DFT results

When a free-standing (101) film of 6 cation layers cut from tetragonal (P42/nmc) HfO2 (indexed on a 3.6 × 3.6 × 5.2 Å cell, bare, doped with 1 Nb for Hf and 1 N for O per 45 Å² cell, dopants in the outermost cation layer) is calculated with r2SCAN+rVV10 (remark: not checked against measurements; the doped film is only metastable), the shortest niobium–nitrogen distance is 1.94 Å and the mean per-bond change in bond vector at large distances from the dopants is 0.01 Å.